{"compound": "amorphous Ga2O3", "system": "reaction Ga-O + HF → Ga-F + H-O of one molecule with one Ga-O bond, at one 1.79 Å bond picked for a low transition state, with the attacked Ga bonded to 4 O, and the leaving O to 2 Ga at an angle of 103° to the bond, in the product", "method": "r²SCAN+rVV10", "remark": "a learned potential made the glass; other bonds change too; the molecule falls apart with next to no barrier; the attacked bond doesn't fully break", "net atomic charge on the attacked Ga (Bader) [e]": 2.00, "QTAIM charge of the leaving O atom [e]": -1.25, "partial charge (Bader) on the molecule's F [e]": -0.79, "Bader effective charge of the H atom that undergoes transfer [e]": 0.64}